HISS run on FeCoPtNi(100) (I-4m2, tetragonal), d_slab = 5.5 Å finished: largest local magnetic moment (spin contribution) = 3.454 Bohr magnetons
LDA run on Zr6AuSn2 (P31m) finished: electronic DOS in a window of about ±0.4 eV centered on the Fermi energy = 1.033 states/eV per atom
r2SCAN run on tetragonal SrTiO3, substitutional Bi impurity at the Sr site, x_Bi = 25% (remark: doubtful: the result may have an error that comes from the set-up or the analysis) finished: average distance from the dopant site to its 12 nearest neighbors = 2.787 angstrom
r2SCAN run on UReB3 (P63/mmc, hexagonal), substitutional La impurity at the U site, sublattice concentration 1/6 finished: cell parameter a = 5.102 angstrom, unit cell dimension c = 5.112 angstrom, average distance from the dopant site to its 12 nearest neighbors = 2.732 angstrom, relative variation of the volume per atom = 1.923 %
LDA run on SrAg5Se4 (Immm, orthorhombic), neutral vacancy on the Ag sublattice (4-fold site), 30-atom host supercell finished: electronic DOS in a window of about ±0.4 eV centered on the Fermi energy = 0.430 states/eV per atom
HSE06 run on BaY2O4 (Fd-3m, cubic) finished: polycrystalline longitudinal sound velocity = 5.611 km s⁻¹, transverse acoustic velocity vT in polycrystalline form = 2.682 km s⁻¹, θD from elastic constants = 345.9 K
rev-vdW-DF2 run on HfSnS2Te2 (Imma, orthorhombic), substitutional As impurity at the Te site, sublattice concentration 1/8 finished: electronic DOS in a window of about ±0.4 eV centered on the Fermi energy = 0.371 states/eV per atom
PBEsol run on Be2HgZnTe4(11-20) (P3m1, trigonal), d_slab = 4.2 Å finished: IP = 5.70 eV
r2SCAN run on VW, (100) surface slab, ≈8 Å thick, V → Zr substitution at the outermost V sites finished: electronic DOS in a window of about ±0.2 eV centered on the Fermi energy = 1.099 states/eV per atom
N12 run on LiSn3BiTe5(11-20) (R3m, rhombohedral), d_slab = 4.4 Å finished: CBM depth below vacuum = 3.34 eV
optB88-vdW run on MoRh3Zn2(110) (P4/mmm, tetragonal), d_slab = 6.0 Å finished: electronic DOS in a window of about ±0.2 eV centered on the Fermi energy = 0.896 states/eV per atom
PBEsol run on Hf2Co3Al (P63/mmc, hexagonal) finished: cell parameter a = 5.000 angstrom, unit cell dimension c = 7.578 angstrom, density = 11.35 g/cm3, mean nearest-neighbour (NN) spacing = 2.519 angstrom, minimum nearest-neighbour distance = 2.412 angstrom